Simulation summary

AuZnPS4 (I-4); r2SCAN meta-GGA; net magnetic moment: 0.00 μB per atom
GeHPO3·H2O (P1); r2SCAN meta-GGA; net magnetic moment: 0.00 μB per atom
KNa(IO3)2 (P21); r2SCAN meta-GGA; net magnetic moment: 0.00 μB per atom
LiH2PO4 (lithium dihydrogen phosphate) (Fdd2); GGA-PBEsol; net magnetic moment: 0.00 μB per atom
BeOsTh (P4/nmm); r2SCAN+rVV10; net magnetic moment: 0.00 μB per atom
Bi4Pt4Li7 (P-43m); r2SCAN+rVV10; net magnetic moment: 0.00 μB per atom
Se5S (P2/c); rev-vdW-DF2; net magnetic moment: 0.00 μB per atom
Mg2PoBr2 (R-3m); HSE06+D3; net magnetic moment: 0.00 μB per atom